{"compound": "WNi2Ga", "space_group": "P4/mmm", "method": "MACE-MPA-0 (machine-learned potential)", "Voigt–Reuss–Hill shear modulus [GPa]": 78.29, "Young's modulus (Voigt–Reuss–Hill average) [GPa]": 209.9, "c11 [GPa]": 316.6, "c12 [GPa]": 172.7, "c13 [GPa]": 189.4, "c33 [GPa]": 247.9}
{"compound": "monoclinic Ba2YLuAu2Te6", "space_group": "C2/m", "method": "PET-OMat-S (machine-learned potential)", "Voigt–Reuss–Hill shear modulus [GPa]": 13.50, "Young's modulus (Voigt–Reuss–Hill average) [GPa]": 35.74, "Poisson's ratio from the Hill-averaged bulk and shear moduli": 0.324, "speed of sound (longitudinal, polycrystalline) [km s⁻¹]": 2.676, "S-wave velocity of the polycrystalline material [km s⁻¹]": 1.367, "Debye temperature (elastic) [K]": 142.8}
{"compound": "rhombohedral Ti2Al3Co3", "space_group": "R-3m", "method": "EAM (force field)", "Voigt–Reuss–Hill shear modulus [GPa]": 43.10, "Young's modulus (Voigt–Reuss–Hill average) [GPa]": 115.9, "c11 [GPa]": 194.7, "c12 [GPa]": 96.65, "c13 [GPa]": 85.29, "c33 [GPa]": 197.7}
{"compound": "hexagonal LuScH2Br4", "space_group": "P-62m", "method": "SevenNet-l3i5+D3(BJ) (machine-learned potential)", "Voigt–Reuss–Hill shear modulus [GPa]": 20.63, "Young's modulus (Voigt–Reuss–Hill average) [GPa]": 52.07, "maximum zone-centre phonon frequency ω_max of the modelled cell [cm-1]": 1498, "relative energy vs. P-6m2 ordering [meV per atom]": -4.785, "Poisson's ratio from the Hill-averaged bulk and shear moduli": 0.262}